Simulation summary

Q: What does r2SCAN+rVV10 give for the (100) surface of Fe3Pt4Ni2 (space group C2/m) (15.7 Å film) (remark: doubtful: it includes the strain energy of another functional's geometry)?
A: The surface energy per unit area is 2.52 J m-2.